{"formula": "Ta-Ru compound Ta5Ru", "sg": "#65", "case": "(010) face, 6.8 Å film", "xc": "vdW-DF2", "D(E) averaged from about 0.2 eV below to about 0.2 eV above E_F [states/eV per atom]": 1.071}
{"formula": "Ba3HfTi2O9 (barium hafnium titanium oxide)", "sg": "#164", "xc": "HSE06 hybrid DFT", "computed largest spacing between adjacent energy levels near the Fermi level [eV]": 3.705, "computed energy separation between the highest filled and lowest empty states [eV]": 3.705}
{"formula": "Cu5Ge (copper germanide)", "sg": "#65", "case": "(100) face, 3.6 Å film", "xc": "DFT (PBEsol)", "computed bandgap [eV]": 0.0}
{"formula": "ordered ScTe0.5Se0.5", "sg": "#166", "case": "neutral interstitial Se (Se_i), 28-atom cell, from the pure elements", "xc": "HSE06 hybrid DFT", "remark": "doubtful: it includes the strain energy of another functional's geometry", "formation enthalpy [eV]": 1.9}
{"formula": "AgSeO3", "case": "neutral O vacancy (VO) (3-fold site) in a sheet, 20-atom cell, from the pure elements", "xc": "r2SCAN meta-GGA", "formation enthalpy [eV]": -0.4}
{"formula": "Au5Zn2Al2", "sg": "C2/m", "case": "(001) surface, 5.2 Å film", "xc": "HSE06 hybrid DFT", "remark": "doubtful", "electron work function [eV]": 4.6}
{"formula": "ordered AlP0.5As0.5", "sg": "#25", "case": "Te substituting for As (TeAs) (site 3 of 3), 1 in 6", "xc": "mBEEF", "computed largest spacing between adjacent energy levels near the Fermi level [eV]": 1.353, "computed energy separation between the highest filled and lowest empty states [eV]": 0.000}
{"formula": "La2Pd2Bi", "sg": "P4/mbm", "case": "neutral Bi-on-Pd antisite, 30-atom cell", "xc": "DFT (PBEsol)", "D(E) averaged from about 0.4 eV below to about 0.4 eV above E_F [states/eV per atom]": 0.565}
{"formula": "Sn2Ge5C", "sg": "Pm", "case": "neutral H interstitial, 32-atom cell", "xc": "DFT (PBEsol)", "D(E) averaged from about 0.4 eV below to about 0.4 eV above E_F [states/eV per atom]": 0.211}
{"formula": "Ga3NAsSb (100) surface", "sg": "#44", "case": "3.7 Å film", "xc": "DFT (PBEsol)", "E_surf [J/m2]": 0.4}
{"formula": "Sn5GeSe6", "sg": "#12", "case": "neutral antisite Sn on the Se sublattice (SnSe) (site 1 of 2), 36-atom cell, from the pure elements", "xc": "DFT (PBEsol)", "remark": "doubtful: the cell's symmetry or starting geometry may have kept it from a lower structure", "formation enthalpy [eV]": 1.7}
{"formula": "W-Zn-Al compound WZnAl2", "sg": "#119", "case": "(100) face, 3.7 Å film", "xc": "r2SCAN+D3(BJ)", "E_surf [J/m2]": 2.6}
{"formula": "Ca-Pd-Bi compound CaPdBi", "case": "(110)-oriented slab, about 7 Å thick", "xc": "HSE06 hybrid DFT", "remark": "doubtful", "D(E) averaged from about 0.2 eV below to about 0.2 eV above E_F [states/eV per atom]": 0.609}
{"formula": "Sc6AlGaO (scandium aluminum gallium oxide)", "sg": "#216", "xc": "HSE06 hybrid DFT", "ΔE_f [eV atom⁻¹]": -1.0}
{"formula": "ordered BiAsSe2Te0.75S0.25", "sg": "#6", "xc": "r2SCAN+D3(BJ)", "remark": "doubtful: it includes the strain energy of another functional's geometry", "enthalpy of mixing ΔH_mix from the R-3m end members BiAsSe2Te and BiAsSe2S [meV atom⁻¹]": 4.252}
{"formula": "Ba4Sb3", "sg": "I-43d", "case": "neutral Sb interstitial, 28-atom cell", "xc": "rMS-RPBEl", "D(E) averaged from about 0.4 eV below to about 0.4 eV above E_F [states/eV per atom]": 0.472}
{"formula": "CrAl4", "sg": "I4/m", "xc": "r2SCAN meta-GGA", "remark": "doubtful: it relaxed to a cell whose proportions differ from the given one's by over 8%", "polycrystalline shear wave velocity [km s⁻¹]": 4.043, "Debye characteristic temperature from elastic data [K]": 541.6}
{"formula": "ordered Cs0.4Li0.6Br (010) surface", "sg": "#12", "case": "4.3 Å film", "xc": "HISS+SOC", "computed bandgap [eV]": 6.0}
{"formula": "K2SrPbGe2O7", "sg": "#143", "xc": "MACE-MPA-0 (machine-learned potential)", "Γ-point frequency of the computational cell's topmost phonon branch [1/cm]": 769.6}
{"formula": "Mo2SSeTe2", "sg": "Cm", "case": "sheet, 4 layers", "xc": "rVV10", "remark": "doubtful", "conduction band minimum below the vacuum level [eV]": 4.6}
{"formula": "AmCl3", "sg": "P63/m", "case": "neutral Li interstitial, 24-atom cell", "xc": "r2SCAN meta-GGA", "total spin moment per cell [μB]": 37, "maximum atom-resolved spin moment [μB]": 5.958}
{"formula": "MgLaAu4Zn2", "sg": "R-3m", "case": "(10-10) surface, 6.4 Å film", "xc": "vdW-DF-cx", "computed bandgap [eV]": 0.0}
{"formula": "Pd7InSb2 (palladium indium antimonide)", "sg": "#139", "case": "(100) face, 4.0 Å film", "xc": "r2SCAN meta-GGA", "average nearest-neighbour interatomic distance [Å]": 2.611, "separation of the film's two opposite outermost atomic planes [Å]": 2.704, "smallest interatomic separation [Å]": 2.555}
{"formula": "Ca2IrPt3Si4", "sg": "P-4m2", "case": "neutral Ca vacancy, 30-atom cell", "xc": "r2SCAN meta-GGA", "average nearest-neighbor outward relaxation at the defect site [Å]": -0.016, "maximum host-atom displacement [Å]": 0.038}
{"formula": "Ba-Rh-Sn compound BaRh4Sn6", "sg": "#121", "case": "(001) face, 14.4 Å film", "xc": "HSE06 hybrid DFT", "D(E) averaged from about 0.2 eV below to about 0.2 eV above E_F [states/eV per atom]": 0.298}
{"formula": "NiB2SiO6", "sg": "#148", "case": "Bi substituting for Ni (BiNi), 1 in 7", "xc": "GAM", "computed largest spacing between adjacent energy levels near the Fermi level [eV]": 1.238, "computed energy separation between the highest filled and lowest empty states [eV]": 0.000}
{"formula": "Hf-Cr-Pb compound Hf6CrPb2", "sg": "#189", "xc": "DFT (PBEsol)", "atomic volume [A^3/atom]": 21}
{"formula": "Ti4SnTe8 (titanium tin telluride)", "sg": "#216", "case": "(001) face, 16.9 Å film", "xc": "r2SCAN meta-GGA", "D(E) averaged from about 0.2 eV below to about 0.2 eV above E_F [states/eV per atom]": 0.365, "DOS spin polarization near E_F [%]": 69.54, "maximum atom-resolved spin moment [μB]": 1.031}
{"formula": "BaMg2P2O8", "sg": "#148", "case": "As substituting for P (AsP), 25% As", "xc": "evGW0@r2SCAN", "computed largest spacing between adjacent energy levels near the Fermi level [eV]": 8.290, "computed energy separation between the highest filled and lowest empty states [eV]": 8.290}
{"formula": "Sc-Cu-Al compound ScCu2Al3", "sg": "#191", "xc": "DFT (PBEsol)", "computed bandgap [eV]": 0.0}
{"formula": "Hf2ZrSeTe5", "sg": "P3m1", "case": "Nb substituting for Hf (next to 6 Te), 1 in 8", "xc": "HSE06+D3(BJ)", "remark": "doubtful: it includes the strain energy of another functional's geometry", "substitutional energy [eV]": 1.8}
{"formula": "Zr3W3Al2C4 (zirconium tungsten aluminum carbide)", "sg": "#164", "case": "Mn substituting for W (MnW) (6-fold site), 1 in 12", "xc": "DFT (PBEsol)", "remark": "doubtful", "substitutional energy [eV]": 1.1}